First-principles data

We ran SevenNet-0 (machine-learned potential) on ordered Cd$_{0.2}$Zn$_{0.8}$S$_{0.8}$Se$_{0.2}$ (space group No. 119) and found that its energy of formation is -0.75 eV/atom.